low-density amorphous structure of InGaZnO4 at 4.75 grams per cubic centimetre, O atom (bonded to 2 In and 1 Zn; to 3 In and 1 Zn without the defect; 3.81 Å from the defect) at interstitial H (charge +1; as a hydroxyl; nearest metals In at 2.5 Å, In at 2.6 Å, In at 2.7 Å, Zn at 2.9 Å and Ga at 3.2 Å) by DFT (r2SCAN) (remark: not checked against measurements; a learned potential made the glass; without the cell's charged background, about 0.2 eV higher per unit of positive charge; with the core hole its sign may differ) -> initial-state O 1s binding energy relative to the average for oxygen in the defect-free film 0.44 eV, initial-state contribution to the O 1s binding energy shift, referenced to the same atom with no defect present 0.14 eV